First-principles data

Crystal, System, Functional, Calculated band gap [eV]
Po2Bi2S, free-standing 2D crystal, HSE12, 1.2